Computed values

antiparallel bilayer CaI2 halfway between the AbC AcB and AbC BaC stackings, registry given bottom first, anions in caps by r2SCAN+rVV10 (remark: not checked against measurements) => total energy relative to the AbC AcB stacking 15.79 meV per unit cell, interlayer spacing d (between the facing atomic planes) 3.625 angstrom
SnSSe-on-ZrSe2 bilayer, AbC CbA stacked, with the SnSSe layer ordered Se-Sn-S upward, site letters run upward, cations lowercase and anions uppercase, layers constrained to equal in-plane lattice constants by HSE06-D3(BJ) on r2SCAN+rVV10 geometries (remark: not checked against measurements; sensitive to the layer spacing, which this method didn't relax) => total energy relative to the AbC AcB stacking 130.52 meV per unit cell